compound, space group, lab value, method, remark, result
Ca2MgN2, C2/m, -, HSE06, without LO-TO splitting, top zone-centre optical mode 576 cm-1
Al2Si2O7, C2/m, Al2Si2O7 (metakaolinite): formation enthalpy -792.7 kcal/mol (298 K), r²SCAN, -, heat of formation -3.12 eV per atom